Computed values

Compound & Case & Functional & Bond length d(Zr-Cl) [Å] & Zr–Ni(surf) bond length [Å] & Height along the surface normal, measured from the adsorbate-free slab's topmost heavy atom [Å] \\
\hline
bare NiAl(110) & Zr atom (bonded to 4 Cl, and to Ni of the surface) of intact adsorbed ZrCl4, coverage 1.08 per nm² & r2SCAN+rVV10 & 2.49 & 2.38 & 2.2 \\